TiMo3Se6Te2 in Imm2, As substituting for Se (next to 3 Mo), 1 in 12 by r2SCAN+D3(BJ) => lattice constant a 3.405 Å, lattice constant b 26.10 Å, lattice constant c 5.923 Å, mean distance from the doped site to its 3 nearest neighbours 2.509 Å, change in volume per atom -0.406 %
hexagonal Ni6TiSi4 in P-6m2, hexagonal by DFT-r2SCAN => energy of formation -0.59 eV/atom
tetragonal BaCaPt in P4/nmm, tetragonal, (100) facet, film 4.7 angstroms in thickness by HSE03 => work function 2.26 eV
monoclinic ordered Mg0.25Cd0.625Hg0.125Te in Cm, monoclinic, Sb atom occupying a Te lattice site (site 4 of 6), doped with 12.5% antimony by DFT-r2SCAN => lattice constant a 15.83 Å, lattice constant b 9.204 Å, lattice constant c 8.068 Å, mean distance from the doped site to its 4 nearest neighbours 2.777 Å, change in volume per atom -0.391 %
monoclinic ScZrCoSi2 in C2/m, monoclinic, (010) facet, film 7.7 angstroms in thickness by HSEsol => theoretical band gap 0.00 eV
tetragonal ordered In0.2Al0.8Sb in I-4m2, tetragonal, (100) facet, film 4.4 angstroms in thickness by DFT-PBEsol => electron affinity 3.96 eV
monoclinic Pt5PdCo5Ni in Cm, monoclinic by PET-OMat-S (machine-learned potential) => elastic Debye temperature 352.8 K
rhombohedral Ba2Mg17 in R-3m, rhombohedral, neutral Ba vacancy, calculated in a cell of 38 atoms by DFT-HSE06 => density of states within about 0.4 eV of the Fermi level 0.445 states/eV per atom
monoclinic Lu3ScC2F4 in Cm, monoclinic by DFT-PBEsol (remark: doubtful) => mean electron mass 0.49 m_e
rhombohedral Ni3InC in R-3m, rhombohedral, Cl atom occupying a C lattice site, 1-in-7 replacement by MS1 => density of states within about 0.4 eV of the Fermi level 0.421 states/eV per atom
pyrite-type SnO2 in Pa-3, cubic, Rh atom occupying a Sn lattice site, 1-in-16 replacement by DFT-PBEsol => substitution energy 3.42 eV
Sr5Ga2Sn in Fmmm, neutral Sr vacancy (8-fold site), 32-atom cell, from the pure elements by r2SCAN+SOC (remark: doubtful: it includes the strain energy of another functional's geometry) => defect formation energy 1.53 eV